Simulation summary

Formula & Symmetry & Functional & V/N [Å^3/atom] \\
\hline
YMgPd intermetallic & No. 189 & r2SCAN meta-GGA & 21.7 \\